First-principles data

Formula	Space group	Method	Result
AgY5SeS3	Cm	DFT-r2SCAN	mean Se–neighbor distance (6 nearest neighbors) 2.893 Å; mean S–neighbor distance (6 nearest neighbors) 2.791 Å
Bi3Ca3As2PSe2S	P1	DFT-HSE06	mean Se–neighbor distance (6 nearest neighbors) 3.022 Å
LiLuSeS	P1	DFT-HSE06	mean Se–neighbor distance (6 nearest neighbors) 2.787 Å
Sc8Se5S	Immm	DFT-r2SCAN	mean Se–neighbor distance (6 nearest neighbors) 2.682 Å
Bi3Ca3As2PSeS2	P1	DFT-HSE06	mean Se–neighbor distance (6 nearest neighbors) 3.010 Å
In3YLa2Se5S	P1	DFT-HSE06	mean Se–neighbor distance (6 nearest neighbors) 3.141 Å
ordered MgSe0.5S2.5	C2/c	DFT-r2SCAN	mean Se–neighbor distance (6 nearest neighbors) 2.635 Å
AgY5Se2S2	C2/m	DFT-r2SCAN	mean Se–neighbor distance (6 nearest neighbors) 2.894 Å; mean S–neighbor distance (6 nearest neighbors) 2.796 Å
SnY4SbSeS	P2/m	DFT-r2SCAN	mean Se–neighbor distance (6 nearest neighbors) 2.970 Å; mean S–neighbor distance (6 nearest neighbors) 2.909 Å
PbCdSn2Se4	C2/m	DFT-PBEsol	mean Se–neighbor distance (6 nearest neighbors) 2.963 Å
Pb6S2TeSe3	C2	DFT-HSE06	mean Se–neighbor distance (6 nearest neighbors) 3.089 Å; mean Te–neighbor distance (6 nearest neighbors) 3.186 Å
Pb6Sn6S8Te3Se	Cm	DFT-PBEsol	mean Se–neighbor distance (6 nearest neighbors) 3.008 Å; mean Te–neighbor distance (6 nearest neighbors) 3.126 Å